Compound, Case, Functional, Calculated widest gap near the Fermi level [eV], Calculated gap between filled and empty levels [eV], Net spin moment of the cell [μB], Largest spin moment on one atom [μB]
spinel GeNi2O4, "Se substitutional on Ni (Se_Ni), 12.5% Se doping", CAM-B3LYP, 5.303, 5.303, 14, 1.753